Computed values

1. cubic KTl2GaF6 (Fm-3m): DFT (r2SCAN) density 6.20 g/cc, E_coh per atom 3.91 eV/atom
2. tetragonal CrNb4Te4 (I4/m): DFT (r2SCAN) density 7.42 g/cc, energy above the convex hull of competing phases 67 meV/atom, E_coh per atom 4.64 eV/atom
3. CuI (P-3m1): r²SCAN+D4 density 5.96 g/cc [experiment: CuI (F-43m): density 5.6 g/cm³]
4. rhombohedral sodium cyanate (R3m): DFT (r2SCAN) density 1.95 g/cc, energy above the convex hull of competing phases 21 meV/atom, E_coh per atom 5.12 eV/atom [experiment: density 1.937 g/cm³ (F5_1 type)]
5. Li2ThCd (Fm-3m): DFT (r2SCAN) density 6.96 g/cc, E_coh per atom 2.49 eV/atom, N(E_F) 0.256 per eV per atom
6. monoclinic KBi(CO3)2 (C2/c): DFT (r2SCAN) density 4.31 g/cc, energy above the convex hull of competing phases -26 meV/atom, E_coh per atom 5.14 eV/atom
7. tetragonal SnI2Cl6 (I4/m): optB86b-vdW density 3.37 g/cc, energy above the convex hull of competing phases 60 meV/atom
8. tetragonal CoCuBe2 (P4/mmm): DFT (r2SCAN) density 6.49 g/cc, E_coh per atom 4.26 eV/atom, N(E_F) 0.194 per eV per atom
9. BiBeHBO4(OH) (P1): r²SCAN+rVV10 density 5.57 g/cc, energy above the convex hull of competing phases 36 meV/atom, E_coh per atom 5.08 eV/atom
10. orthorhombic BaAg2GeSe4 (I222): r²SCAN+rVV10 density 5.84 g/cc, energy above the convex hull of competing phases -19 meV/atom, E_coh per atom 3.77 eV/atom [experiment: density 5.687 g/cm³ (orthorhombic, calculated from X-ray cell)]
11. NbVO5 (P4/n): DFT (r2SCAN) density 4.03 g/cc, energy above the convex hull of competing phases 7 meV/atom, E_coh per atom 6.33 eV/atom
12. tetragonal NaIrSn4 (I4/mcm): DFT (r2SCAN) density 7.75 g/cc, energy above the convex hull of competing phases 64 meV/atom, E_coh per atom 3.72 eV/atom, N(E_F) 0.22 per eV per atom
13. trigonal Ba2NiTiO6 (P-3m1): r²SCAN+rVV10 density 5.78 g/cc, energy above the convex hull of competing phases 76 meV/atom, E_coh per atom 5.82 eV/atom
14. trigonal LaGeTaO6 (P312): DFT (r2SCAN) density 6.80 g/cc, energy above the convex hull of competing phases 37 meV/atom, E_coh per atom 6.56 eV/atom
15. Rb2SnBr4 (Cmce): r²SCAN+rVV10 density 3.69 g/cc, energy above the convex hull of competing phases 51 meV/atom, E_coh per atom 3.06 eV/atom
16. rhombohedral barium tellurite (R3m): r²SCAN+rVV10 density 6.11 g/cc, energy above the convex hull of competing phases 97 meV/atom, E_coh per atom 4.71 eV/atom
17. trigonal Ba2CuSi2P (P3m1): r²SCAN+rVV10 density 4.90 g/cc, energy above the convex hull of competing phases 57 meV/atom, E_coh per atom 4.30 eV/atom, N(E_F) 0.30 per eV per atom
18. orthorhombic Tl2Ba3I8 (Pnma): r²SCAN+rVV10 density 5.49 g/cc, energy above the convex hull of competing phases 21 meV/atom, E_coh per atom 3.42 eV/atom
19. K2CeF6 (P-62m): r²SCAN+rVV10 density 4.13 g/cc, energy above the convex hull of competing phases -60 meV/atom, E_coh per atom 4.97 eV/atom
20. IrSe2 (Pa-3): DFT (r2SCAN) density 10.49 g/cc, energy above the convex hull of competing phases 130 meV/atom, E_coh per atom 4.35 eV/atom, N(E_F) 0.93 per eV per atom
21. cubic TiFeCo2 (Fm-3m): DFT (r2SCAN) density 7.46 g/cc, energy above the convex hull of competing phases 7 meV/atom, E_coh per atom 5.01 eV/atom, N(E_F) 0.46 per eV per atom
22. trigonal BiClF2 (P-3m1): DFT (r2SCAN) density 5.84 g/cc, energy above the convex hull of competing phases 59 meV/atom, E_coh per atom 3.40 eV/atom
23. Li4Cu3Ti2O9 (C2/m): DFT (r2SCAN) density 4.37 g/cc, energy above the convex hull of competing phases 78 meV/atom, E_coh per atom 5.02 eV/atom
24. orthorhombic barium orthotitanate (Fmm2): DFT (r2SCAN) density 5.96 g/cc, energy above the convex hull of competing phases 15 meV/atom, E_coh per atom 6.15 eV/atom [experiment: Ba2TiO4 (P21/c): density 5.3 g/cm³ (pycnometric)]